compound  symmetry  functional  result
Hf2Ta2O9  P21/c  r²SCAN  mass per unit volume 10.71 g cm⁻³; decomposition energy ΔEd (compound minus competing phases) 23 meV per atom; energy of cohesion 7.57 eV per atom
MnFeO2  I41/a  r²SCAN+U  mass per unit volume 5.59 g cm⁻³; decomposition energy ΔEd (compound minus competing phases) 24 meV per atom
VO2F  Pm  r²SCAN+U  mass per unit volume 3.52 g cm⁻³; decomposition energy ΔEd (compound minus competing phases) 39 meV per atom
Zr2NiRh5B  I4mm  r²SCAN  mass per unit volume 10.13 g cm⁻³; decomposition energy ΔEd (compound minus competing phases) -12 meV per atom; energy of cohesion 6.32 eV per atom; electronic DOS g(EF) 0.59 per eV per atom
NaZn4As3  R-3m  GGA-PBE  mass per unit volume 5.04 g cm⁻³; decomposition energy ΔEd (compound minus competing phases) -14 meV per atom; energy of cohesion 2.07 eV per atom; electronic DOS g(EF) 0.02 per eV per atom
Pb2NiMoO6  Fm-3m  r²SCAN+rVV10  mass per unit volume 9.01 g cm⁻³; decomposition energy ΔEd (compound minus competing phases) 50 meV per atom; energy of cohesion 5.07 eV per atom
NiZrS2  Pnma  r²SCAN  mass per unit volume 5.17 g cm⁻³; decomposition energy ΔEd (compound minus competing phases) 11 meV per atom; energy of cohesion 5.43 eV per atom
Cu3FePdO8  Cm  r²SCAN  mass per unit volume 5.67 g cm⁻³; decomposition energy ΔEd (compound minus competing phases) 79 meV per atom; energy of cohesion 4.04 eV per atom